First-principles data

Calculations on trigonal Cr2TaWN4 (space group P3m1) with optB88-vdW (remark: doubtful: the average over energy may be far from the value at the Fermi level itself, and can even change the other way) yield an average DOS within approximately ±0.2 eV of the Fermi level of 0.417 states/eV per atom.